First-principles data

Crystal; System; Functional; Remark; Isotropic component of the ¹⁷⁷Hf hyperfine tensor [MHz]; ¹⁷⁷Hf dipolar HFC A_dip (A∥ = A_iso + 2A_dip) [MHz]
monoclinic hafnium oxide; strontium replacing hafnium, charge -1, spin 1/2, about C1 symmetry, nucleus: Hf with 7 O at 2.04 to 2.21 Å, 3.09 Å from the atom with the most spin; PBEsol on HSE06 geometries; "this charge is never the stable one; the isotropic part lacks core polarization"; -6.64; -0.24